DFT (r2SCAN) gives the (11-20) surface of HfCoGa (P-62m) (ending in half a plane of Ga over 2 Hf) a work function of 3.4 eV.